Calculated properties

Task: estimate the r2SCAN ΔSCF on r2SCAN+rVV10 geometries result for a surface Ru atom (bonded to H and 9 Ru; level with the adsorbate-free surface's top heavy atom) beside reacted RuCpEt(CO)2 (split into C8H10ORu (on Ru) and CO (on Ru)) on clean Ru(0001) surface (coverage 0.99 per nm²) (remark: its lab check passed, but had no case like this; other products may be lower).
Answer: Ru 3d5/2 core-level binding energy (CLBE, Fermi-level reference, aligned to one measured peak) 279.69 eV, ΔEB(Ru 3d5/2) relative to the substrate line -0.31 eV, initial-state Ru 3d5/2 chemical shift referenced to the substrate signal -0.26 eV and final-state contribution to the Ru 3d5/2 core-level shift relative to the substrate peak -0.05 eV

Q: What does PBEsol ΔSCF on r2SCAN+rVV10 geometries give for a surface Ru atom (bonded to H, 6 Al and 4 Ru, and to C of the adsorbate; 0.1 Å above the adsorbate-free surface's top heavy atom; one of 2 alike) beside intact adsorbed MgCp2 on pristine RuAl(110) (coverage 1.00 per nm²) (remark: its lab check passed, but had no case like this; partly dissociated, with a bond stretched by over 18%; its calibration, in a metal, may not carry over; at best metastable, as a reacted form is lower)?
A: The Ru 3d5/2 core-level binding energy (CLBE, Fermi-level reference, aligned to one measured peak) is 278.71 eV.